We ran DD-RSH-CAM on V_O in MgPdPt2O6 [Cmmm, orthorhombic] (frac. coords [0.21, 0.37, 0], Wyckoff 8p) and found that its trap level Et − Ev (0/1-) is 1.32 eV, its trap depth Ec − Et (0/1-) is 1.32 eV, its trap level Et − Ev (1-/2-) is 2.20 eV and its trap depth Ec − Et (1-/2-) is 0.44 eV.

When Cr on Cu's site in CuAuIn2S4 [Fmm2] is calculated with r²SCAN with HSE06 band edges, the full width at half maximum of the emission band at 300 K for hole capture at charge 0 is 0.26 eV.

We ran DD-RSH-CAM on interstitial H in CaMg2As2 [P-3m1] and found that its trap level Et − Ev (1+/1-) is 1.10 eV and its trap depth Ec − Et (1+/1-) is 1.01 eV.

We ran DFT-r2SCAN on Ca2FeNi3Ge4(1 0 1) [P-4m2, tetragonal] (outermost layer half a plane of Ca, subsurface NiGe) and found that its E_vac − EF is 3.2 eV.

When BaPr2MnS5(1 0 1) [I4/mcm, tetragonal] (outermost layer S, subsurface BaMn, from the bulk band edges) is calculated with DFT-r2SCAN (remark: 4f levels left out), the VBM depth below vacuum is 4.4 eV.

We ran DFT-HSE06 on Se_P in PtSi3P2 [P1, triclinic] (site 1a: 0.44 0.68 0.33) (remark: further charges may be stable) and found that its trap level Et − Ev (1+/0) is 1.01 eV and its trap depth Ec − Et (1+/0) is 0.01 eV.

We ran DFT-r2SCAN on HgBeS2(1 0 2) [I-42d, tetragonal] (outermost layer S, subsurface Hg2Be2S2, from the bulk band edges) and found that its E_vac − E_CBM is 4.4 eV.

When Sc3Cu4Si4(1 0 0) [Immm, orthorhombic] (outermost layer Sc3Cu4Si4, subsurface Sc3Cu4Si4) is calculated with DFT-r2SCAN, the direction-averaged surface stress (tensile positive) is 1.4 N/m.

When H_i in Hf2ON2 [I4/mmm, tetragonal] is calculated with DFT-HSE06, the trap level Et − Ev (1+/1-) is 2.47 eV and the trap depth Ec − Et (1+/1-) is 0.55 eV.

When Cu2InSeS2(0 0 1) [Cc, monoclinic] (outermost layer 2 S, subsurface Se and, on the other side, outermost layer 2 Cu, subsurface In) is calculated with DFT-r2SCAN, the avg. surface energy γs is 0.58 J/m^2 and the isotropic part of the mean tensile surface stress is -0.8 N/m.

When Ti3Sn(1 0 0) [Pm-3m, cubic] (outermost layer 2 Ti, subsurface TiSn) is calculated with DFT-r2SCAN, the E_vac − EF is 4.0 eV.

When Sr on Zn's site in SrZn2As2 [P-3m1] (in the growth that favours it most) is calculated with r²SCAN with HSE06 band edges, the formation energy E_f of the defect with charge 0 for a Fermi level at the top of the valence band is 1.78 eV.